a-Ga-Sn-O with an Ga:Sn atomic ratio of 1:1 / DD-PBE0 (remark: a learned potential made the glass; not checked against measurements) / optical dielectric constant 3.59